| crystal | system | method | result |
|---|---|---|---|
| gas-phase CuI···SiCl$_4$ adduct formed prior to ligand exchange to CuCl and SiCl$_3$I | singlet | ωB97X-D3(BJ) | d(Si–I) for the bond formed by the reaction 4.93 angstrom; Mayer bond order of the Si–I bond formed in the reaction 0.00 |
| gas-phase ligand-exchange TS for HfI$_4$ + SiCl$_4$ → HfClI$_3$ + SiCl$_3$I | singlet path | ωB97X-D3(BJ) | length of the forming Si–I bond 2.68 angstrom; Mayer bond order of the forming Si-I bond 0.71 |
| prereaction adduct in the vapor-phase silylation MoI$_4$ + Si$_2$H$_6$ → Mo(SiH$_3$)I$_3$ + SiH$_3$I | triplet | ωB97X-D3(BJ) | d(Si–I) for the bond formed by the reaction 3.90 angstrom; Mayer bond order of the Si–I bond formed in the reaction 0.02 |